Calculated properties

AM05+U+SOC gives CoLi5SeO2 (space group P4/mmm, #123) a net magnetization of 0.22 μB/atom.
DFT-PBEsol predicts that Sn2PbBaO6 (space group Amm2, #38) (biaxial ε∥ = +1%, (001) plane) has a harmonic mean of the directional hole effective masses of 1.330 m_e, an energy difference ΔE with respect to the unstrained lattice of 2.033 meV/atom and a mean in-plane stress σ∥ (positive = tensile) of 2.489 GPa.
DFT-r2SCAN predicts that NaAlTe2 (space group I-42d) has a heat of formation of -0.84 eV per atom.
rSCAN predicts that BiCu2SbS2Cl4 (space group Amm2, #38) (remark: doubtful) has a harmonic mean of the directional hole effective masses of 1.322 m_e.
DFT-r2SCAN predicts that Hf3ZrNi4Ga2Sb2 (space group C2) (+1.2% uniaxial strain along [001]) has a calculated band gap of 0.54 eV.
BEEF-vdW gives TaRhAuZn (space group I-4m2) a DOS within ~0.2 eV of EF of 1.038 states/eV per atom and an avg. Fermi velocity vF of 2.040 10⁵ m/s.
WC gives SbRuO3 (space group Pm-3m, #221) (remark: doubtful) a net magnetization of 0.21 μB/atom.
DFT-r2SCAN predicts that Ti3MoCo3Al (space group P-6m2) has a DOS within ~0.2 eV of EF of 0.852 states/eV per atom.